{"compound": "SnSe", "system": "ultrathin sheet, biaxial strain ε_∥ = +2%", "method": "PBE", "remark": "doubtful", "m_e* [m_e]": 0.17}
{"compound": "WS2", "space_group": "P63/mmc", "system": "+1.5% uniaxial strain along [1-100]", "method": "GLLB-SC", "remark": "doubtful", "m_e* [m_e]": 0.55}
{"compound": "cubic perovskite AlYO3", "method": "r2SCAN", "m_e* [m_e]": 0.47}
{"compound": "tetragonal Ti2ZrBa3O9", "space_group": "#123", "method": "PBEsol", "m_e* [m_e]": 0.64}
{"compound": "Al6As5Sb", "space_group": "P3m1", "system": "-0.5% biaxial strain in the (0001) plane", "method": "PBE", "m_e* [m_e]": 0.33}
{"compound": "triclinic TiSi2GeO8", "space_group": "#2", "system": "pressure: 16 GPa", "method": "GLLB-SC", "remark": "doubtful", "m_e* [m_e]": 2.21}
{"compound": "trigonal Al4TeSe2S", "space_group": "#156", "system": "same cell size and shape as Ga4TeSe2S", "method": "r2SCAN", "m_e* [m_e]": 0.62}
{"compound": "rhombohedral AlIn4P5", "space_group": "#160", "method": "optB88-vdW", "m_e* [m_e]": 0.06}
{"compound": "InGaAlP3", "space_group": "P3m1", "method": "PBEsol", "m_e* [m_e]": 0.13}
{"compound": "Ge2InSbTe5", "space_group": "Cm", "method": "PBE", "remark": "doubtful: the gap is so narrow that the bands may be inverted", "m_e* [m_e]": 0.28}
{"compound": "tetragonal CuLaOS", "space_group": "#129", "system": "+0.5% (110) biaxial strain", "method": "PW91", "remark": "doubtful", "m_e* [m_e]": 0.72}
{"compound": "trigonal Al2GaP3", "space_group": "#156", "method": "LDA", "m_e* [m_e]": 0.33}
{"compound": "Al3B5N8", "space_group": "Imm2", "system": "at 3 GPa", "method": "optB88-vdW", "m_e* [m_e]": 0.87}
{"compound": "ReWNbS6", "system": "ultrathin sheet", "method": "PBE", "m_e* [m_e]": 1.02}
{"compound": "c-In2O3", "system": "-1% (001) biaxial strain", "method": "r2SCAN", "m_e* [m_e]": 0.20, "expt.": "unstrained In2O3 (cubic, Ia-3): electron mass = 0.3 m_e"}
{"compound": "TiO2-II", "space_group": "Pbcn", "system": "+0.8% uniaxial strain along [001]", "method": "PBEsol", "remark": "doubtful", "m_e* [m_e]": 1.90, "expt.": "unstrained TiO2 (anatase, I41/amd): electron mass = 1 m_e (single crystal)"}
{"compound": "monoclinic Ga3InO6", "space_group": "#8", "system": "+2% biaxial strain in (010), no Poisson relaxation", "method": "PBEsol", "m_e* [m_e]": 0.20}
{"compound": "monoclinic TaSbO5", "space_group": "#6", "method": "PBEsol", "m_e* [m_e]": 0.48}
{"compound": "rhombohedral FeBi2ScO6", "space_group": "#146", "method": "SCAN", "remark": "doubtful", "m_e* [m_e]": 3.81}
{"compound": "tetragonal MgNa2F4", "space_group": "#139", "method": "PBE", "m_e* [m_e]": 0.57}
{"compound": "orthorhombic AlB3N4", "space_group": "#44", "system": "pressure: 1.5 GPa", "method": "r2SCAN+D3(BJ)", "m_e* [m_e]": 0.64}
{"compound": "rhombohedral TaLi2SbO6", "space_group": "#146", "method": "PBEsol", "m_e* [m_e]": 0.70}
{"compound": "PbGeTi2O6", "space_group": "P4/mmm", "system": "at 5 GPa", "method": "PBEsol", "remark": "doubtful", "m_e* [m_e]": 0.62}
{"compound": "orthorhombic TaBiSr2O6", "space_group": "#25", "system": "same cell size and shape as Ca2BiTaO6", "method": "TPSS", "m_e* [m_e]": 2.44}